DFT results

1. NaCo2Ga3O8 (Pmna): PBE+U average volume per atom 11 Å3/atom
2. 6H-SiC (P63mc), started as P63mc (form 2): PBEsol computed minimum direct energy gap 3.018 eV [experiment: SiC (3C, F-43m): smallest direct gap = 6.0 eV (298 K)]
3. AgYS2 (R-3m): GLLB-SC computed minimum direct energy gap 4.194 eV
4. zinc-blende GaP (F-43m): GW (G0W0@PBE) computed band gap E_g 2.1 eV [experiment: band gap = 2.24 eV (p-type)]
5. InGaSe2 (P-6m2): PBEsol directional harmonic mean hole mass ⟨1/m_h*⟩⁻¹ 0.140 mₑ
6. InAl2Sb3 (Imm2): PBEsol minimum optical phonon frequency ω_min at the Γ point (imaginary modes negative) 47.79 cm^-1
7. WO2S (P4/mmm): PBE computed band gap E_g 0.0 eV
8. InGaSSe (R3m), +3% uniaxial strain along [11-20]: HSE06@PBE computed minimum direct energy gap 1.252 eV
9. Hf4TiGeSi2O16 (P-4m2): LDA average volume per atom 11 Å3/atom
10. Cd2Zn3S5 (R3m), (0001) in-plane biaxial strain of +3.6%: PBEsol out-of-plane strain ε_⊥ for the (0001) orientation -2.564 %
11. HZO (HfZrO4) (P-4m2), uniaxial strain ε = +2% along [100]: vdW-DF2 computed minimum direct energy gap 4.203 eV
12. DyCeFe2Si2 (P4mm), -1% biaxial strain in the (001) plane: PET-OMat-S (machine-learned potential) E_strain 2.301 meV/atom, mean in-plane stress (negative in compression) -2.062 GPa